DFT results

| Compound | Space group | Theory | Result |
|---|---|---|---|
| orthorhombic CrAsTe | Pca21, No. 29 | r²SCAN | average on-site force constant of Cr 148 N/m; average on-site force constant of As 133 N/m; average on-site force constant of Te 135 N/m |
| orthorhombic ScTi2N2 | Immm, No. 71 | r²SCAN | average on-site force constant of Sc 190 N/m; average on-site force constant of Ti 245 N/m; average on-site force constant of N 227 N/m |
| Au2InTe3 | Cc | r²SCAN+rVV10 | average on-site force constant of Au 70 N/m; average on-site force constant of In 102 N/m; average on-site force constant of Te 119 N/m |
| doubly ordered perovskite NaHoNiWO6 | - | r²SCAN+U | average on-site force constant of Na 59 N/m; average on-site force constant of Ho 230 N/m; average on-site force constant of Ni 186 N/m; average on-site force constant of W 705 N/m; average on-site force constant of O 229 N/m |
| CaMgB14 | Imma | r²SCAN | average on-site force constant of Ca 122 N/m; average on-site force constant of Mg 203 N/m; average on-site force constant of B 328 N/m |
| K2Zn3(SeO3)4 | C2/c | r²SCAN | average on-site force constant of K 38 N/m; average on-site force constant of Zn 166 N/m; average on-site force constant of Se 560 N/m; average on-site force constant of O 228 N/m |
| B2 IrAl | Pm-3m | r²SCAN | average on-site force constant of Ir 242 N/m; average on-site force constant of Al 172 N/m |
| rhombohedral FeIn2AlO6 | R3, No. 146 | r²SCAN+U | average on-site force constant of Fe 245 N/m; average on-site force constant of In 274 N/m; average on-site force constant of Al 264 N/m; average on-site force constant of O 212 N/m |
| cubic HfFeRuSn | F-43m, No. 216 | r²SCAN | average on-site force constant of Hf 212 N/m; average on-site force constant of Fe 145 N/m; average on-site force constant of Ru 215 N/m; average on-site force constant of Sn 196 N/m |
| cubic FrOs2O6 | Fd-3m, No. 227 | r²SCAN | average on-site force constant of Fr 32 N/m; average on-site force constant of Os 529 N/m; average on-site force constant of O 199 N/m |
| tetragonal Cd2SnSiP4 | I-4, No. 82 | r²SCAN | average on-site force constant of Cd 93 N/m; average on-site force constant of Sn 186 N/m; average on-site force constant of Si 229 N/m; average on-site force constant of P 174 N/m |
| orthorhombic KSrPS4 | Pnma, No. 62 | r²SCAN+rVV10 | average on-site force constant of K 22 N/m; average on-site force constant of Sr 76 N/m; average on-site force constant of P 388 N/m; average on-site force constant of S 141 N/m |
| monoclinic SrPd(SeO3)2 | C2/c, No. 15 | r²SCAN | average on-site force constant of Sr 90 N/m; average on-site force constant of Pd 345 N/m; average on-site force constant of Se 530 N/m; average on-site force constant of O 230 N/m |
| Hg3(AsO4)Br | P213 | r²SCAN | average on-site force constant of Hg 107 N/m; average on-site force constant of As 685 N/m; average on-site force constant of O 220 N/m; average on-site force constant of Br 48 N/m |
| rhombohedral TlTmS2 | R-3m, No. 166 | r²SCAN+rVV10 | average on-site force constant of Tl 27 N/m; average on-site force constant of Tm 139 N/m; average on-site force constant of S 98 N/m |
| orthorhombic TlMo2O2Cl7 | Pmmn, No. 59 | r²SCAN+U+rVV10 | average on-site force constant of Tl 17 N/m; average on-site force constant of Mo 518 N/m; average on-site force constant of O 316 N/m; average on-site force constant of Cl 93 N/m |